Calculated properties

- P, Ge substitutional in a sheet, 1 out of 32: LDA total magnetic moment per cell 1 μB, highest spin moment of any atom 0.121 μB